Simulation summary

At the DFT (PBEsol) level, the (1 1 0) facet of tetragonal HfTaC2 in P4/mmm, no. 123 (9.0 Å film) shows a work function φ of 3.5 eV. According to PBE+SOC, the (1 0 0) facet of tetragonal NbSiAs in P4/nmm, no. 129 (8.8 Å film) has a work function φ of 4.5 eV. According to vdW-DF-C09, the (1 1 0) facet of rock salt yttrium nitride (5.2 Å film) has a work function φ of 2.5 eV. At the DFT (PBE) level, the (1 0 0) facet of orthorhombic Fe2CoNi in Imm2, no. 44 (3.7 Å film) shows a work function φ of 4.2 eV.